Calculated properties

Zr4In2CO [P-3m1] | DFT-r2SCAN | states at the Fermi level: 0.49 per eV per atom
Mn3ZnC2 [P6_3/mmc] | DFT-r2SCAN | states at the Fermi level: 0.36 per eV per atom
Mg2AgZn6 [C2/m] | DFT-r2SCAN | states at the Fermi level: 0.22 per eV per atom
LaAgZnAl2 [I-4m2] | DFT-r2SCAN | states at the Fermi level: 0.37 per eV per atom